Calculated properties

At the DFT-PBEsol level, a single W adatom on W(110) with 25% of the surface-layer atoms replaced by Mn (remark: not checked against measurements; the added element's arrangement is assumed) shows an adatom migration barrier for hopping in the most favourable direction of 1.610 eV and an E_a for exchange with a surface atom of 1.910 eV.